DFT results

HfO2 [Pca2_1, no. 29], F_O defect, on the O site with 3 Hf neighbours at a mean 2.10 Å, net spin 0 μB at charge +1 and 1 μB at charge 0
functional: HSE
remark: one charge is never the lowest (negative U); from an extrapolated curve; such barriers missed their lab check, and real ones can be far lower
classical capture barrier from the configuration-coordinate curves (electron capture at charge +1): 0.08 eV
Marcus capture barrier (electron capture at charge +1): 0.10 eV